## Mo2RhS2Se4 in P3m1, #156
r2SCAN-L results
density of states N(E) averaged over approximately E_F ± 0.2 eV: 0.288 states/eV per atom

## YRuP in P-62m, #189
DFT-r2SCAN results
density of states N(E) averaged over approximately E_F ± 0.2 eV: 0.271 states/eV per atom

## HgS in Fm-3m, #225, using the PbS cell parameters
DFT-PBEsol results
density of states N(E) averaged over approximately E_F ± 0.2 eV: 0.628 states/eV per atom
Fermi velocity averaged over the Fermi surface: 4.409 10⁵ m/s

## Sc3ZnC in Pm-3m
TASK results
remark: doubtful: the average over energy may be far from the value at the Fermi level itself, and can even change the other way
density of states N(E) averaged over approximately E_F ± 0.2 eV: 1.018 states/eV per atom

## Heusler HfRh2Al
r2SCAN+SOC results
density of states N(E) averaged over approximately E_F ± 0.2 eV: 0.713 states/eV per atom

## NbPtCu in P-6m2, #187
optB88-vdW results
density of states N(E) averaged over approximately E_F ± 0.2 eV: 0.716 states/eV per atom
Fermi velocity averaged over the Fermi surface: 4.764 10⁵ m/s
unscreened plasma energy averaged over polarisation directions: 5.983 eV
free-carrier plasma energy in the ab plane: 5.625 eV
Drude ħω_p (c-axis component): 6.641 eV
direction-averaged ρλ: 7.722 10⁻¹⁶ Ω m²

## TiZn5 in Cmmm, #65
DFT-PBEsol results
density of states N(E) averaged over approximately E_F ± 0.2 eV: 0.444 states/eV per atom
G_VRH: 56.16 GPa
Young's modulus E in the Hill approximation: 143.5 GPa
VRH Poisson's ratio: 0.277
v_L (polycrystal): 4.994 km/s
transverse elastic wave velocity in the polycrystal: 2.772 km/s

## Sr2Ag3 in Immm, #71, using the Sr2Pd3 cell parameters
DFT-r2SCAN results
density of states N(E) averaged over approximately E_F ± 0.2 eV: 0.515 states/eV per atom

## V4FeNi in P4/mmm
DFT (LDA) results
density of states N(E) averaged over approximately E_F ± 0.2 eV: 1.583 states/eV per atom
highest spin moment of any atom: 0.000 μ_B

## Hf2CoPdGe2 in P3m1
DFT (LDA) results
density of states N(E) averaged over approximately E_F ± 0.2 eV: 0.480 states/eV per atom

## YZrPb in P4/nmm, #129
WC results
density of states N(E) averaged over approximately E_F ± 0.2 eV: 0.813 states/eV per atom

## InB3As2Sb2 in R3m, #160
DFT (LDA) results
density of states N(E) averaged over approximately E_F ± 0.2 eV: 0.126 states/eV per atom

## Pd3MgCu2 in P-3m1
DFT-PBEsol results
density of states N(E) averaged over approximately E_F ± 0.2 eV: 0.408 states/eV per atom
G_VRH: 52.22 GPa
Young's modulus E in the Hill approximation: 140.5 GPa
elastic stiffness constant C11: 227.0 GPa
elastic stiffness constant C12: 105.5 GPa
elastic stiffness constant C13: 106.4 GPa

## HfVB2 in Amm2
rSCAN results
density of states N(E) averaged over approximately E_F ± 0.2 eV: 0.408 states/eV per atom
Fermi velocity averaged over the Fermi surface: 4.130 10⁵ m/s

## CaPd5Si in P4/mmm
DFT-HSE06 results
density of states N(E) averaged over approximately E_F ± 0.2 eV: 0.202 states/eV per atom

## CoPdNi2 in R3m, #160, under biaxial strain of +2.4% in the (0001) plane, other dimensions fixed
DFT-r2SCAN results
density of states N(E) averaged over approximately E_F ± 0.2 eV: 1.083 states/eV per atom
Fermi velocity averaged over the Fermi surface: 3.132 10⁵ m/s
spin polarization around the Fermi energy: -70.29 %
highest spin moment of any atom: 2.085 μ_B
total energy per atom referenced to zero strain: 20.03 meV atom⁻¹
mean biaxial stress (tension positive): 10.40 GPa